{"compound": "strontium calcium tungsten nitride (SrCa2WN4)", "space_group": "Pmn2_1, #31", "method": "hybrid DFT (HSE06)", "theoretical widest gap near the Fermi level [eV]": 3.740, "theoretical gap between filled and empty levels [eV]": 3.740}
{"compound": "ordered NbWS2.5Te1.5", "space_group": "P3m1, #156", "system": "neutral tellurium on the sulfur site (site 5 of 5), 36-atom host supercell", "method": "MS-PBEl", "density of states within about 0.4 eV of the Fermi level [states/eV per atom]": 0.458}